First-principles data

compound & method & remark & Cl interstitial(cy) migration barrier along [1$\bar{1}$0] [eV] & Cl interstitial(cy) migration barrier along [11$\bar{2}$] [eV] \\
\hline
Cl diffusion along the Σ3(111)[1$\bar{1}$0] symmetric tilt GB in bcc W & RPBE & the same calculation in r2SCAN missed its lab check & 1.47 & 1.47 \\